Computed values

compound & case & method & remark & adsorption energy for molecular (undissociated) adsorption, negative if favourable [eV] \\
\hline
bare Cu(111) & pivalic acid adsorbed, 0.88 nm² cell & r2SCAN+rVV10 & - & -0.83 \\
amorphous Si3N4 with 4.3 NH2 and 4.3 NH per nm² & (cyclopentadienyl)tris(dimethylamido)hafnium adsorbed on a full inhibitor layer of butylamine (bound by BuNH2 → C4H11N*; 1.7 per nm²), less one molecule per cell,, 1.16 nm² cell & rev-vdW-DF2//r2SCAN+rVV10 & not checked against measurements; one patch of a glass that a learned potential made; the slab has a lower form & -1.06 \\
clean Mo(110) & (diisopropylamino)silane adsorbed on a full inhibitor layer of aniline (bound by aniline → C6H6N* + ½ H2; 2.6 per nm²), 1.54 nm² cell & optB88-vdW//r2SCAN+rVV10 & not checked against measurements & -0.73 \\
methylated amorphous SiO$_2$ with 2.8 Si-CH$_3$/nm² and 1.4 OH/nm² (model of SiOCH) & MoO2Cl2 adsorbed on a full inhibitor layer of acetylacetone (enol) (bound by Hacac + OH* → C5H7O2* + H2O; 0.7 per nm²), 1.45 nm² cell & r2SCAN+rVV10 & not checked against measurements; one patch of a glass that a learned potential made; the slab may have a lower form & -0.47 \\
TiN(100) (clean surface) & tetrakis(dimethylamido)zirconium adsorbed on a full inhibitor layer of butanethiol (bound by BuSH → C4H9S* + ½ H2; 5.6 per nm²), less one molecule per cell,, 1.78 nm² cell & optB88-vdW//r2SCAN+rVV10 & not checked against measurements; its electronic state is in doubt; the reference layer relaxed to a lower form & -0.84 \\
amorphous Al2O3 with 7.2 OH per nm², carrying the product of Mo(C6H6)2 → Mo(C6H6)* + C6H6 & H2 adsorbed, 1.11 nm² cell & HSE06-D3(BJ)//r2SCAN+rVV10 & not checked against measurements; one patch of a glass that a learned potential made; the precursor's own reaction is doubtful; the slab has a lower form & -0.40 \\
model Ru native oxide: disordered RuO$_2$ overlayer on Ru(0001), 3.8 OH per nm² & aniline adsorbed, 1.57 nm² cell & r2SCAN+rVV10 & not checked against measurements; one patch of a glass that a learned potential made & -1.90 \\
amorphous HfO$_2$ with 6.7×10¹⁴ OH/cm² & bis(ethylcyclopentadienyl)ruthenium adsorbed on a full inhibitor layer of bis(dimethylamino)dimethylsilane (bound by SiMe2(NMe2)2 + H* → SiC4H12N* + C2H7N; 1.7 per nm²), 1.19 nm² cell & optB88-vdW//r2SCAN+rVV10 & not checked against measurements; one patch of a glass that a learned potential made & -1.01 \\
clean W(110) & bis(diethylamino)silane adsorbed on a full inhibitor layer of aniline (bound by aniline → C6H6N* + ½ H2; 2.0 per nm²), less one molecule per cell,, 1.48 nm² cell & r2SCAN+rVV10 & not checked against measurements & -4.09 \\
clean Ru(0001) & (cyclopentadienyl)tris(dimethylamido)hafnium adsorbed on a full inhibitor layer of bis(dimethylamino)dimethylsilane (bound by SiMe2(NMe2)2 → SiC6H17N2* + ½ H2; 1.9 per nm²), less one molecule per cell,, 1.57 nm² cell & optB88-vdW//r2SCAN+rVV10 & not checked against measurements & -1.55 \\
amorphous Ta$_2$O$_5$ surface of 4.7 OH/nm² carrying the O-MoF$_5$* product of the MoF$_6$ step O-H* + MoF$_6$ → O-MoF$_5$* + HF & H2 adsorbed, 1.27 nm² cell & r2SCAN+rVV10 & not checked against measurements; one patch of a glass that a learned potential made; the precursor's own reaction is doubtful; the slab has a lower form & -0.08 \\
amorphous TiO$_2$ with 4.1×10¹⁴ OH/cm² & HfCl4 adsorbed on a full inhibitor layer of butylphosphonic acid (bound by BuPO3H2 + OH* → PC4H10O3* + H2O; 3.4 per nm²), less one molecule per cell,, 1.46 nm² cell & optB88-vdW//r2SCAN+rVV10 & not checked against measurements; a better pose may have been missed; one patch of a glass that a learned potential made; the reference layer relaxed to a lower form & -1.38 \\